{"formula": "RuRh2Pd", "sg": "P4/mmm", "case": "(110) surface, 3.8 Å film", "xc": "HSE06", "remark": "doubtful: it includes the strain energy of another functional's geometry", "surface energy [J/m²]": 2.46}
{"formula": "La₆Al₇", "sg": "No. 166", "case": "(10-11) surface, 14.9 Å slab", "xc": "GGA-PBEsol", "surface energy [J/m²]": 1.12}